| crystal | system | functional | shortest adsorbate-surface Ir-Ir bond length [Å] | minimum adsorbate–surface O–Ir distance [Å] | minimum adsorbate–surface C–Ir distance [Å] | intra-adsorbate Ir–C bond length [Å] | r_max(C–O), adsorbate-internal bonds [Å] | r_max(Ir–O), adsorbate-internal bonds [Å] |
|---|---|---|---|---|---|---|---|---|
| Ir(hfac)(CO) adsorbed on Ir(111) | hfac: hexafluoroacetylacetonate | rev-vdW-DF2 | 2.60 | 2.07 | 2.17 | 1.82 | 1.43 | 2.14 |